| Formula | Symmetry | Case | Theory | Remark | Result |
|---|---|---|---|---|---|
| C | Fd-3m | Cd on C's site, charge 0, spin 1, about C3v symmetry, nucleus: C with 3 C at 1.49 Å and 1 Cd at 1.89 Å, 3.15 Å from the atom with the most spin | HSE | - | principal ¹³C hyperfine coupling constant of smallest magnitude -3.58 MHz; intermediate-magnitude principal value of the ¹³C hyperfine tensor -3.58 MHz; ¹³C hyperfine tensor eigenvalue with the largest absolute value -5.74 MHz; core-polarization correction to the ¹³C Fermi-contact hyperfine coupling 0.29 MHz |
| MoS2 (2H polytype, P63/mmc) containing 5.8×10²⁰ As atoms per cm³ on 1.56% of its S lattice sites | - | bulk layered crystal, periodic array of neutral dopants, at the undoped r2SCAN+rVV10 lattice, no spin-orbit coupling | LAK on r²SCAN+rVV10 geometries | not checked against measurements | height of the valence-band maximum (VBM) above the Fermi energy 0.299 eV; εc − εF 1.334 eV |
| α-cristobalite SiO2(101) with 4.9 single silanols per nm² | - | reaction Ta-O-H* + SiH(NMe2)3 → Ta-O-SiH(NMe2)2* + HNMe2 (next cycle's ligand exchange; following O-H* + TaCl5 → O-TaCl4* + HCl and then O-TaCl4* + H2O → O-TaCl3(OH)* + HCl and then O-TaCl3(OH)* + H2O → O-TaCl2(OH)2* + HCl and then O-TaCl2(OH)2* + H2O → O-TaCl(OH)3* + HCl and then O-TaCl(OH)3* + H2O → O-Ta(OH)4* + HCl; the grafted Ta is bonded to one O and one OH of the surface), 1.63 nm² cell | rev-vdW-DF2//r²SCAN+rVV10 | not checked against measurements | initial-state adsorption energy ΔE_ads (negative if energetically favourable) -1.25 eV; overall reaction energy ΔE (isolated reactants → isolated products) -0.95 eV; ΔE_rxn (separated reactants → separated products, best site found) -1.11 eV; net energy change for adsorption plus surface reaction, starting from separated reactants and excluding product desorption -1.33 eV; volatile by-product desorption energy 0.39 eV |
| HNMe2 adsorbed on fluorinated anatase TiO2(001), with 4.7 terminal F per nm² | - | coverage 0.78 per nm², intact | HSE06-D3//r²SCAN+rVV10 | not checked against measurements; the real surface's reconstruction is left out | adsorption energy E_ads (negative = exothermic) -1.44 eV |
| zirconium disilicide (ZrSi2) | Cmcm, no. 63 | Si-site Na (Na_Si), the lowest of the inequivalent sites | optB86b-vdW on r²SCAN geometries | not checked against measurements | heat of solution of sodium (references: bulk Na and bulk Si) 1.84 eV |
| cubic cadmium telluride | - | tellurium divacancy (Vac_Te–Vac_Te), charge +2, atom: Te with 4 Cd at 2.78 to 2.92 Å, 4.6 Å from the defect | HSE06 ΔSCF on r²SCAN geometries | such values missed their lab check, which had only other elements | Te 3d core-level shift relative to the perfect crystal 0.78 eV |
| HfSiO4 | I41/amd | B on Si's site, net spin 1 μB at charge 0 and 0 μB at charge -1 | HSE | - | generalized coordinate change ΔQ, charge states 0/-1 3.18 amu^½ Å; largest atom displacement on changing charge state, 0/-1 0.20 Å |
| an intermediate of the gas-phase ligand exchange Ta(CH3O)5 + SiH3N(CH3)2 → Ta(N(CH3)2)(CH3O)4 + SiH3OCH3 | - | singlet, with both the old and the new bonds | r²SCAN-D4//ωB97X-D3(BJ) | not checked against measurements | ΔH(298 K) relative to separated reactants -61.9 kJ mol⁻¹ |
| AsH3 adsorbed on Si(110), with one H on each top Si atom | - | coverage 0.80 per nm², intact | r²SCAN+rVV10 | not checked against measurements | adsorption energy E_ads (negative = exothermic) -0.14 eV |
| o-hafnia | Pca2_1, no. 29 | Mg–N complex (Mg_Hf–N_O), charge +2, spin 1/2, on the O site with 3 Hf at a mean 2.10 Å, about C1 symmetry, nucleus: Hf with 7 O at 2.08 to 2.28 Å, 3.02 Å from the atom with the most spin | PBEsol on HSE06 geometries | the electron may be partly the host's own; the isotropic part lacks core polarization | isotropic component of the ¹⁷⁷Hf hyperfine tensor 37.9 MHz; ¹⁷⁷Hf dipolar HFC A_dip (A∥ = A_iso + 2A_dip) 3.69 MHz |
| the aqueous cleavage of the Si-Si bond of SiH2(NH2)-SiH3 (a cluster model of silicon-rich nitride) by HF2⁻ | - | 3 further explicit waters, etchant at 1 mol/L, associative path | PBE0-D3(BJ)/SMD//B3LYP-D4 | this method missed its lab check; the change with temperature is unreliable | log10 of the Eyring rate constant per bond (s⁻¹) at 80 °C and 1 M etchant 4.7 |
| amorphous indium gallium zinc oxide with an atomic ratio of In:Ga:Zn = 10:1:1 | - | random atom, defect-free | LAK ΔSCF on r²SCAN geometries | not checked against measurements; a learned potential made the glass | average Ga 2p chemical shift from the mean gallium binding energy in the defect-free film (14 sites) 0.02 eV; XPS binding-energy shift of Ga 2p from the gallium average in the defect-free film (lowest value among 14 sites) -0.35 eV; Ga 2p core-level binding energy shift relative to the Ga average in the defect-free film (maximum over 14 sites) 0.43 eV; 1σ spread of the Ga 2p core-level binding-energy shift over 14 sites 0.20 eV; average Ga 2p binding energy shift of the 9 Ga atoms coordinated by 4 O, with respect to the Ga average in the defect-free film 0.02 eV; average Ga 2p binding energy shift of the 5 Ga atoms coordinated by 5 O, with respect to the Ga average in the defect-free film 0.02 eV |
| amorphous In-Ga-Zn oxide (In:Ga:Zn = 3:1:1) | - | In atom (bonded to 6 O at 2.13 to 2.24 Å), defect-free, quenched sample 6 | r²SCAN with semicore states | such values missed their lab check, which had only other elements; a learned potential made the glass | C_Q (e²qQ/h) of ¹¹⁵In 153 MHz |
| OH⁻-mediated Al–Sb bond scission in the AlSb model cluster AlCl2(H2O)-SbH2 in water | - | 3 further explicit waters, etchant at 1 mol/L, hydrolysis | r²SCAN-D4/SMD//B3LYP-D4 | this method missed its lab check; the change with temperature is unreliable; the metal has fewer neighbors than in many solids, so may react far more easily than its film; the metal may hold too few waters; ωB97M-V's barriers on metals are below measured ones | log10 of the Eyring rate constant per bond (s⁻¹) at 80 °C and 1 M etchant 9.7 |
| clean Ir(111) | - | band of the skeletal bend at CH bonded to two C and Ir (the 2nd highest in wavenumber of 3 such; 2 modes per cell) at the reacting site before the step C5H5* + H* → CpH (earlier: CpH dissociates at a bond to H), 1.0 nm² cell | r²SCAN+rVV10 | such values missed their lab check in r2SCAN+rVV10 | harmonic vibrational frequency (intensity-weighted average) 626 cm^-1; harmonic frequency ω of the deuterated analog (D for H) 541 cm^-1 |
| the aqueous cleavage of the Si-H bond of Si(OSiH3)(SiH3)2-H (a cluster model of silicon's native oxide) by water (helped by H3PO4) | - | 3 further explicit waters, etchant at 1 mol/L, associative path | r²SCAN-D4/SMD//B3LYP-D4 | this method missed its lab check; in ωB97M-V/SMD it lies below a neighboring minimum, so is no barrier from that side | free energy of the second transition state (2 hydrogen transfers) with respect to the isolated reactants at 25 °C 74.0 kJ mol⁻¹ |